Computed values

Task: estimate the PET-OMat-S (machine-learned potential) result for a (10-10)-oriented surface of AlSb2Sr6 (P-62m, No. 189) (slab thickness = 22.4 Å).
Answer: surface energy per unit area 0.32 J/m²

Task: estimate the r2SCAN result for a (0 1 0)-oriented surface of O4TiV (Imm2, No. 44) (slab thickness = 7.5 Å).
Answer: surface energy per unit area 0.67 J/m²

Task: estimate the r2SCAN result for a (1 0 0)-oriented surface of AlPt2 (Pnma, No. 62) (slab thickness = 8.1 Å).
Answer: surface energy per unit area 1.98 J/m²

Q: What does r2SCAN give for the (11-20) surface of AlB2-type HfB2 (P6/mmm) (6.3 Å film)?
A: The surface energy per unit area is 3.73 J/m².

Q: What does rMS-RPBEl give for a (1 1 0)-oriented surface of AlCa2Sr (P4mm, No. 99) (slab thickness = 8.2 Å) (remark: doubtful: it includes the strain energy of another functional's geometry)?
A: The surface energy per unit area is 0.47 J/m².

Task: estimate the HSE06 result for a (1 0 0)-oriented surface of Pt2ScZn (I-4m2, No. 119) (slab thickness = 7.6 Å) (remark: doubtful: it includes the strain energy of another functional's geometry).
Answer: surface energy per unit area 1.80 J/m²

Task: estimate the PET-OMAD-S (machine-learned potential) result for the (100) surface of Sc2Cu2In (P4/mbm) (7.1 Å film).
Answer: surface energy per unit area 1.49 J/m²

Q: What does PBEsol give for the (100) surface of Ag2CdGeS4 (I-42m) (5.6 Å film)?
A: The surface energy per unit area is 0.62 J/m².

Q: What does HSE06 give for a (11-20)-oriented surface of AuBaMgZn (R3m, No. 160) (slab thickness = 7.0 Å) (remark: doubtful: it includes the strain energy of another functional's geometry)?
A: The surface energy per unit area is 0.64 J/m².

Task: estimate the r2SCAN result for the (11-20) surface of LuCuO2 (R-3m) (3.4 Å film).
Answer: surface energy per unit area 0.97 J/m²

Task: estimate the PBEsol result for a (1 1 0)-oriented surface of I3InSn (C2/m, No. 12) (slab thickness = 8.6 Å).
Answer: surface energy per unit area 0.15 J/m²

Task: estimate the HSE06 result for a (0 1 0)-oriented surface of NiPdSn4 (P2_1/c, No. 14) (slab thickness = 10.4 Å) (remark: doubtful: it includes the strain energy of another functional's geometry).
Answer: surface energy per unit area 0.68 J/m²

Q: What does r2SCAN give for a (1 0 0)-oriented surface of Co4Ni2Ru (I4mm, No. 107) (slab thickness = 3.8 Å) (remark: doubtful)?
A: The surface energy per unit area is 2.50 J/m².

Q: What does LDA give for a (10-10)-oriented surface of CaN2Ta (R-3m, No. 166) (slab thickness = 9.1 Å) (remark: doubtful: it includes the strain energy of another functional's geometry)?
A: The surface energy per unit area is 2.76 J/m².

Task: estimate the OFR2 result for the (010) surface of Ti6TaIn5 (Cmmm) (19.7 Å film) (remark: doubtful: it includes the strain energy of another functional's geometry).
Answer: surface energy per unit area 1.35 J/m²

Task: estimate the CHGNet 0.3.0 (machine-learned potential) result for a (10-11)-oriented surface of Cu2Ir3 (R-3m, No. 166) (slab thickness = 9.2 Å).
Answer: surface energy per unit area 1.69 J/m²